Simulation summary

formula & symmetry & functional & result \\
\hline
Rb2KOBr & P4/mmm, tetragonal & r2SCAN+rVV10 & mean Bader atomic volume of rubidium 29.1 Å^3; mean Bader atomic volume of potassium 23.3 Å^3; mean Bader atomic volume of oxygen 20.7 Å^3; mean Bader atomic volume of bromine 50.2 Å^3 \\
Mg6AuSn & P4/mmm & DFT-r2SCAN & mean Bader atomic volume of magnesium 9.0 Å^3; mean Bader atomic volume of gold 57.2 Å^3; mean Bader atomic volume of tin 52.4 Å^3 \\
CaY3Bi4 & P2/c, monoclinic & r2SCAN+rVV10 & mean Bader atomic volume of calcium 15.0 Å^3; mean Bader atomic volume of yttrium 17.6 Å^3; mean Bader atomic volume of bismuth 46.5 Å^3 \\
Cd2OBrF & C2/m & DFT-r2SCAN & mean Bader atomic volume of cadmium 16.4 Å^3; mean Bader atomic volume of oxygen 15.1 Å^3; mean Bader atomic volume of bromine 31.2 Å^3; mean Bader atomic volume of fluorine 12.9 Å^3 \\
LiNpSb2O8 & Cmmm, orthorhombic & r2SCAN+U & mean Bader atomic volume of lithium 3.2 Å^3; mean Bader atomic volume of neptunium 15.1 Å^3; mean Bader atomic volume of antimony 9.2 Å^3; mean Bader atomic volume of oxygen 14.2 Å^3 \\
ScZrPTe & R3m & DFT-r2SCAN & mean Bader atomic volume of scandium 12.0 Å^3; mean Bader atomic volume of zirconium 14.7 Å^3; mean Bader atomic volume of phosphorus 26.1 Å^3; mean Bader atomic volume of tellurium 34.0 Å^3 \\
YAtBr2 & C2/m & r2SCAN+rVV10 & mean Bader atomic volume of yttrium 15.3 Å^3; mean Bader atomic volume of astatine 55.7 Å^3; mean Bader atomic volume of bromine 40.5 Å^3 \\
Cr21Fe2C6 & Fm-3m, cubic & DFT-r2SCAN & mean Bader atomic volume of chromium 10.1 Å^3; mean Bader atomic volume of iron 12.3 Å^3; mean Bader atomic volume of carbon 9.5 Å^3 \\
LaRh3As2 & C2/m, monoclinic & DFT-r2SCAN & mean Bader atomic volume of lanthanum 20.0 Å^3; mean Bader atomic volume of rhodium 17.3 Å^3; mean Bader atomic volume of arsenic 16.7 Å^3 \\
Ti2Ag & Cmcm, orthorhombic & DFT-r2SCAN & mean Bader atomic volume of titanium 15.1 Å^3; mean Bader atomic volume of silver 21.3 Å^3 \\
Ba6Sr2RhPd & Fm-3m, cubic & DFT-r2SCAN & mean Bader atomic volume of barium 41.5 Å^3; mean Bader atomic volume of strontium 83.7 Å^3; mean Bader atomic volume of rhodium 43.7 Å^3; mean Bader atomic volume of palladium 44.4 Å^3 \\
Co8Au & I4/mmm, tetragonal & DFT-r2SCAN & mean Bader atomic volume of cobalt 10.9 Å^3; mean Bader atomic volume of gold 17.4 Å^3 \\